compound, symmetry, case, method, remark, result
Sr2Cu2CoO2Se2, I4/mmm, "Mn incorporated on the Cu sublattice, substitution level 1/8", HSE06 hybrid DFT, -, net spin moment of the cell 16 μB; largest spin moment on one atom 4.197 μB
Mg2Au3Bi, P4/mmm, "As incorporated on the Bi sublattice, substitution level 1/4", MS1, -, density of states within about 0.4 eV of the Fermi level 0.365 states/eV per atom
TiPtTe4, P-3m1, "neutral Ti vacancy, 24-atom cell", r2SCAN+SOC, -, density of states within about 0.4 eV of the Fermi level 0.387 states/eV per atom
ScPdAuCu, I-4m2, "Ni incorporated on the Pd sublattice, substitution level 1/8", r2SCAN meta-GGA, -, lattice constant a 3.957 Å; lattice constant c 7.972 Å; mean distance from the doped site to its 12 nearest neighbours 2.770 Å; change in volume per atom -0.804 %
(11-20)-oriented In5NAs3Sb surface, R3m, 8.4 Å slab, HSE06 hybrid DFT, -, calculated band gap 1.0 eV
(10-10)-oriented ScPd6Sn2 surface, P-62m, 12.9 Å slab, HSE06 hybrid DFT, -, calculated band gap 0.0 eV
Ba2UMnO6, Fm-3m, -, PBEsol+U, -, largest spin moment on one atom 4.143 μB
Ag4Al5, P-1, "(100) surface, 16.1 Å film", r2SCAN meta-GGA, -, mean distance to the nearest neighbour 2.721 Å; distance between the film's outermost nuclei 15.17 Å; shortest distance between two atoms 2.660 Å
InAl4P4Sb, R3m, "neutral P vacancy (site 4 of 4), 40 atoms per supercell", r2SCANh, doubtful, net spin moment of the cell 0.500 μB; largest spin moment on one atom 0.063 μB
Cd4FeOTe3Se, P1, -, SevenNet-l3i5 (machine-learned potential), -, shear modulus (Hill average) 10.18 GPa; Young's modulus (Hill average) 28.04 GPa; highest zone-centre vibration of the computed cell 323.9 cm⁻¹; energy of mixing from Cd4FeOSe4 and Cd4FeOTe4 in the I-4 structure 4.092 meV/atom; Poisson's ratio (Hill average) 0.378; longitudinal speed of sound in a polycrystal 3.014 km/s
(11-20)-oriented Nb4SnC2S surface, P-6m2, 4.9 Å slab, r2SCAN meta-GGA, -, density of states within about 0.2 eV of the Fermi level 0.524 states/eV per atom
(110)-oriented Ag4SbSe4 surface, C2/m, 14.7 Å slab, rMS-RPBEl, -, density of states within about 0.2 eV of the Fermi level 0.329 states/eV per atom
Ba3Sr3Sn2Te8, Pm, -, DFT (PBEsol), -, calculated band gap 1.0 eV
CrSbS3, Pnma, "P incorporated on the S sublattice (next to 2 Cr and 1 Sb), substitution level 1/24", r2SCAN meta-GGA, -, lattice constant a 8.853 Å; lattice constant b 3.646 Å; lattice constant c 12.88 Å; mean distance from the doped site to its 3 nearest neighbours 2.519 Å; change in volume per atom -0.411 %
(100)-oriented Au6Ag2Zn3 surface, C2/m, 9.2 Å slab, vdW-DF2, doubtful: it includes the strain energy of another functional's geometry, surface energy 0.4 J/m²
Ga6PSb5, Pm, "neutral Sb vacancy (site 2 of 5), pure-element reservoirs, 24-atom supercell", vdW-DF3-opt2, doubtful: it includes the strain energy of another functional's geometry, defect formation energy 2.2 eV
hexagonal Gd2O3, P-3m1, "Mo substituting for Gd, 1 in 12", DFT (PBEsol), -, lattice constant a 3.670 Å; lattice constant c 5.862 Å; mean distance from the doped site to its 7 nearest neighbours 2.354 Å; change in volume per atom -1.275 %
Ti2Sn, P63/mmc, "Si substituting for Sn, 1 in 12", r2SCAN+D3(BJ)+SOC, -, substitution energy -0.6 eV
Au2Zn2Al, -, "(010)-oriented slab, roughly 14 angstroms thick, using the ordered phase's crystallographic axes, outermost gold atoms replaced by nickel", DFT (PBEsol), "doubtful: the cells may differ in a second way, such as a distortion that only some of them made, so their differences needn't come from the stated change", mean distance to the nearest neighbour 2.524 Å; height between the outermost atoms 11.56 Å; distance from a replaced site to the nearest atom of the rest of the film 2.382 Å
Zr2Ru3In, P4/mmm, "neutral C interstitial, 24-atom cell", HSE06 hybrid DFT, -, density of states within about 0.4 eV of the Fermi level 0.234 states/eV per atom
BaSnO3, I4/mcm, "N incorporated on the O sublattice (site 2 of 2), substitution level 1/18", DFT-LDA, -, net spin moment of the cell 1.009 μB; largest spin moment on one atom 0.661 μB
Ga2Al2As3Sb, Cmm2, "neutral As vacancy (site 1 of 2), pure-element reservoirs, 32-atom supercell", r2SCAN+SOC, doubtful: it includes the strain energy of another functional's geometry, defect formation energy 3.6 eV
(010)-oriented PdCu5Zn6 surface, Cmmm, 5.7 Å slab, r2SCAN meta-GGA, -, work function 4.4 eV
Ca3Sc3ZnS8, R-3m, "Te incorporated on the S sublattice (6-fold site), substitution level 1/16", MVS, -, density of states within about 0.4 eV of the Fermi level 0.229 states/eV per atom